[LDA] N₂TiW (P6̄m2, no. 187): DOS within ~0.2 eV of E_F = 0.431 states/eV per atom, average electron speed at the Fermi level = 5.350 10⁵ m/s
[HSEsol+SOC] AsPdRh (F4̄3m, no. 216), in the unit cell of RhNiAs: DOS within ~0.2 eV of E_F = 0.332 states/eV per atom, average electron speed at the Fermi level = 6.470 10⁵ m/s
[HSE06] AuCu4Sb (F-43m): DOS within ~0.2 eV of E_F = 0.158 states/eV per atom
[r2SCAN] Al₂Hf (P6/mmm, no. 191), in the unit cell of YAl₂: DOS within ~0.2 eV of E_F = 0.439 states/eV per atom, average electron speed at the Fermi level = 6.500 10⁵ m/s
[LDA] L12 Ni₃Sn (Pm3̄m, no. 221): DOS within ~0.2 eV of E_F = 0.663 states/eV per atom, average electron speed at the Fermi level = 1.598 10⁵ m/s
[HSE12s] AgAu₃Mg₂Y₂ (I4mm, no. 107): DOS within ~0.2 eV of E_F = 0.483 states/eV per atom
[LDA] AlPt₂Ta (Pmm2, no. 25): DOS within ~0.2 eV of E_F = 0.464 states/eV per atom, average electron speed at the Fermi level = 4.509 10⁵ m/s
[HSE06] N₄V₃Zr₃ (R32, no. 155): DOS within ~0.2 eV of E_F = 0.460 states/eV per atom
[r2SCAN] CNb₂Sb MAX phase: DOS within ~0.2 eV of E_F = 0.517 states/eV per atom
[PBEsol] SrMg6Al2 (P4/mmm): DOS within ~0.2 eV of E_F = 0.414 states/eV per atom
[HSE12s+SOC] Ba₃C₄La (I4/mmm, no. 139) (remark: doubtful: a missing or small moment may come from starting with too little spin, or none): DOS within ~0.2 eV of E_F = 0.696 states/eV per atom
[optB86b-vdW] Cu₂InNi (P4/mmm, no. 123): DOS within ~0.2 eV of E_F = 0.478 states/eV per atom, average electron speed at the Fermi level = 6.064 10⁵ m/s
[PBEsol] BaGe₂ (P3̄m1, no. 164): DOS within ~0.2 eV of E_F = 0.160 states/eV per atom, average electron speed at the Fermi level = 4.421 10⁵ m/s
[HSE06] BaMg2AgZn (I4mm): DOS within ~0.2 eV of E_F = 0.618 states/eV per atom
[r2SCAN+rVV10] Cu₂MgTe₄V (I4̄2m, no. 121): DOS within ~0.2 eV of E_F = 0.493 states/eV per atom, degree of spin polarisation around E_F = 75.59 %, maximum local spin moment = 1.743 Bohr magnetons
[r2SCAN+rVV10] PdPtSi₂ (Pmc2₁, no. 26): DOS within ~0.2 eV of E_F = 0.253 states/eV per atom
[r2SCAN] TiV (Imma, no. 74) (remark: doubtful: the cell's symmetry or starting geometry may have kept it from a lower structure): DOS within ~0.2 eV of E_F = 1.388 states/eV per atom, average electron speed at the Fermi level = 2.378 10⁵ m/s, ħω_p (directional average) = 4.187 eV, ρ × λ (directional average) = 8.443 10⁻¹⁶ Ω m²
[PBEsol+SOC] Co₄NiTa (F4̄3m, no. 216): DOS within ~0.2 eV of E_F = 1.755 states/eV per atom, maximum local spin moment = 1.060 Bohr magnetons, magnitude of the largest atomic orbital magnetic moment = 0.077 Bohr magnetons
[PBEsol] Ga3SbN3As (P3m1), on the lattice of Ga3AlN3As (remark: doubtful: this method may have relaxed the cell to another structure than the given one): DOS within ~0.2 eV of E_F = 0.261 states/eV per atom
[PBEsol] AgGaSrZn (R3m, no. 160): DOS within ~0.2 eV of E_F = 0.536 states/eV per atom, average electron speed at the Fermi level = 5.297 10⁵ m/s, arithmetic mean of the Voigt and Reuss shear moduli = 22.03 GPa, E_Hill = 57.16 GPa, single-crystal elastic constant C11 = 104.2 GPa, single-crystal elastic constant C12 = 38.10 GPa
[r2SCAN] AuPd₃ (I4/mmm, no. 139), at p = 4 GPa: DOS within ~0.2 eV of E_F = 1.473 states/eV per atom, average electron speed at the Fermi level = 2.523 10⁵ m/s
[r2SCAN] Cr₂F₂OS₂Sr₂ (I4/mmm, no. 139), at p = 12 GPa: DOS within ~0.2 eV of E_F = 0.252 states/eV per atom, degree of spin polarisation around E_F = 76.71 %, maximum local spin moment = 3.110 Bohr magnetons
[r2SCAN] MgPd₅ (Cmmm, no. 65), (001)-plane biaxial strain: +2.4%, cell clamped out of plane: DOS within ~0.2 eV of E_F = 1.025 states/eV per atom, strain energy per atom = 16.94 meV/atom, mean in-plane stress σ_∥ (positive = tensile) = 6.909 GPa
[AM05] Hf2FeCu (Fm-3m): DOS within ~0.2 eV of E_F = 0.740 states/eV per atom, average electron speed at the Fermi level = 3.328 10⁵ m/s, degree of spin polarisation around E_F = 12.57 %, maximum local spin moment = 0.417 Bohr magnetons
[SCAN+rVV10] InSeZr (P4/nmm, no. 129): DOS within ~0.2 eV of E_F = 0.463 states/eV per atom
[WC] Zr2MgAl (Cmmm), on the lattice of Zr2ZnAl: DOS within ~0.2 eV of E_F = 0.805 states/eV per atom
[HSE06] TaW₃ (Immm, no. 71), (001) biaxial strain, ε = -2%: DOS within ~0.2 eV of E_F = 0.313 states/eV per atom, average electron speed at the Fermi level = 8.621 10⁵ m/s, strain energy per atom = 21.34 meV/atom, mean in-plane stress σ_∥ (positive = tensile) = -10.81 GPa
[mTASK] A15 Fe, (001) biaxial strain, ε = -1.2%: DOS within ~0.2 eV of E_F = 0.699 states/eV per atom, degree of spin polarisation around E_F = -67.28 %, maximum local spin moment = 2.890 Bohr magnetons [experiment: unstrained Fe (fcc, Fm-3m): ordered moment = 0.7 μB (for Fe, metastable fcc phase)]
[optB86b-vdW] BC₂In₂ (I4/mmm, no. 139): DOS within ~0.2 eV of E_F = 0.157 states/eV per atom
[HISS] ScAgCuIn (F-43m), -2% biaxial strain in the (001) plane: DOS within ~0.2 eV of E_F = 0.277 states/eV per atom, average electron speed at the Fermi level = 7.526 10⁵ m/s, strain energy per atom = 3.330 meV/atom, mean in-plane stress σ_∥ (positive = tensile) = -1.554 GPa
[PBEsol] SrCa2AgN (P4/mmm): DOS within ~0.2 eV of E_F = 0.566 states/eV per atom, arithmetic mean of the Voigt and Reuss shear moduli = 28.35 GPa, E_Hill = 71.18 GPa, single-crystal elastic constant C11 = 100.5 GPa, single-crystal elastic constant C12 = 27.30 GPa, single-crystal elastic constant C13 = 24.67 GPa
[r2SCAN] CNZr₂ (Pmma, no. 51): DOS within ~0.2 eV of E_F = 0.368 states/eV per atom